DFT results

WReSe4 [P-6m2, no. 187] by PBE+D3(BJ) -> heat of formation -0.31 eV/atom
SnSi7C8 [P3m1, no. 156], applied [0001]–[1-100] shear of +1.5% by PBE -> mean nearest-neighbour distance 1.905 Å, shortest center-to-vertex distance in the C coordination polyhedron 1.849 Å, maximum distance from C to its first-shell neighbors 2.056 Å
In3GaSe4 [P3m1, no. 156], +1% axial strain in the [0001] direction by PBE+D3(BJ) -> atomic volume 28.4 Å3/atom
NbWSe4, atomically thin sheet by PBEsol -> DOS within ~0.2 eV of E_F 0.592 states/eV per atom
LaNbO4 [I4_1/a, no. 88], applied [110]–[001] shear of +3% by PBE (remark: doubtful) -> hole eff. mass (directional harmonic avg.) 2.256 m_0
Al2SeS [P3m1, no. 156] by PET-MAD-S 1.6+D3(BJ) (machine-learned potential) (remark: without LO-TO splitting) -> highest phonon wavenumber at q = 0 (without LO–TO splitting) 456 cm^-1
ZrSiO4 [C2] by GLLB-SC -> theoretical VBM–CBM gap 8.74 eV [measured: ZrSiO4 (body-centred tetragonal, I41/amd): band gap = 6.5 eV (approximate experimental value)]
Ba2MgF6 [P-3m1] by PBE -> hole eff. mass (directional harmonic avg.) 6.872 m_0
K2GeAs2 [Ibam], +2% biaxial strain in the (001) plane by MACE-MPA-0 (machine-learned potential) -> elastic strain energy 4.190 meV atom⁻¹, mean in-plane stress (negative in compression) 0.998 GPa
InGa2N3 [P3m1, no. 156], +2% equibiaxial strain in (0001) by PBEsol -> hole eff. mass (directional harmonic avg.) 0.285 m_0, elastic strain energy 9.878 meV atom⁻¹, mean in-plane stress (negative in compression) 6.147 GPa
NiCuAl2 [P4/mmm, no. 123], +0.5% equibiaxial strain in (100) by MACE-MPA-0 (machine-learned potential) -> atomic volume 12.5 Å3/atom
CO2 [P6_222, no. 180] by PBEsol -> lowest zone-center optical phonon frequency (negative if imaginary) -245.3 cm^-1, mean electronic dielectric constant ε_∞ 3.330, zero-frequency electronic refractive index (directional average) 1.825, birefringence n_∥ − n_⊥ relative to the optic axis 0.000 [measured: CO2 (cubic): refractive index = 1.4 (at 589 nm, solid CO2)]
TaSb2VO10 [Amm2, no. 38], +2.25% (010) biaxial strain, out-of-plane dimension fixed by PBEsol (remark: doubtful) -> hole eff. mass (directional harmonic avg.) 5.804 m_0, elastic strain energy 10.33 meV atom⁻¹
W2Mo2S3Se5 [P3m1, no. 156], at 8 GPa by LDA -> atomic volume 17.0 Å3/atom
Ni2InSb [Fm-3m, no. 225], at 2 GPa by PBE -> DOS within ~0.2 eV of E_F 0.510 states/eV per atom, average v_F 4.691 10⁵ m/s
Pt2GeSi [Pm, no. 6], at 2 GPa by PBEsol -> maximum distance from Pt to its first-shell neighbors 3.043 Å, volume strain ε_V -1.089 %
TiSiO4 [F-43m, no. 216] by LDA -> effective mass of electrons 3.66 m_0
B2NP [R3m], -1.6% biaxial strain in the (0001) plane by LDA -> unit-cell parameter a 2.830 Å, cell length c 14.40 Å, theoretical density 3.322 g/cc, mean nearest-neighbour distance 1.662 Å, shortest center-to-vertex distance in the B coordination polyhedron 1.562 Å, maximum distance from B to its first-shell neighbors 1.956 Å
Be2Hf2AlSb [P-6m2], +0.8% biaxial strain in the (0001) plane by LDA -> unit-cell parameter a 3.947 Å, cell length c 7.014 Å, theoretical density 9.189 g/cc, mean nearest-neighbour distance 2.464 Å, shortest center-to-vertex distance in the Hf coordination polyhedron 2.834 Å, maximum distance from Hf to its first-shell neighbors 2.918 Å
Sn4S3Se5 [Cm, no. 8] by PBE+D3(BJ) (remark: doubtful) -> effective mass of electrons 0.29 m_0
Ge3Sn2C3 [P3m1, no. 156], at 4 GPa by PBEsol -> theoretical VBM–CBM gap 0.00 eV
InAlPSb [Pmm2], +1.5% shear strain between [010] and [100] by PBE -> lowest zone-center optical phonon frequency (negative if imaginary) 65.39 cm^-1
In2GaAsSb2 [P3m1], -1% uniaxial strain along [1-100] by PBE (remark: without LO-TO splitting) -> highest phonon wavenumber at q = 0 (without LO–TO splitting) 201 cm^-1
Sc2InGaS6 [Cm], +2% biaxial strain in the (001) plane by GW (G0W0@PBE) -> theoretical VBM–CBM gap 2.54 eV
HfCoGa5 [P4/mmm, no. 123], +0.5% equibiaxial strain in (001) by PW91 -> DOS within ~0.2 eV of E_F 0.386 states/eV per atom
PbSn4S5 [I4/mmm], -2% uniaxial strain along [110] by PBEsol -> elastic strain energy 4.995 meV atom⁻¹, σ_uniaxial (tensile > 0) -3.385 GPa
Sc2AlN3 [I-4m2, no. 119] by WC -> effective mass of electrons 0.65 m_0
cubic LaAlO3 [Pm-3m], +2% biaxial strain in the (111) plane by r2SCAN (remark: doubtful) -> hole eff. mass (directional harmonic avg.) 0.936 m_0
IrCo [C2/m, no. 12] by MACE-MPA-0 (machine-learned potential) (remark: without LO-TO splitting) -> highest phonon wavenumber at q = 0 (without LO–TO splitting) 233 cm^-1
In3SbAs2 [P3m1, no. 156] by PBEsol (remark: doubtful) -> C13 29.14 GPa, C33 94.03 GPa, C44 20.94 GPa
WMoO6, sheet, +0.75% biaxial strain in its plane by r2SCAN (remark: doubtful) -> ionization energy 8.25 eV
Sn4S2TeSe [Pm, no. 6], +2.4% (001) biaxial strain, out-of-plane dimension fixed by LDA -> hole eff. mass (directional harmonic avg.) 1.492 m_0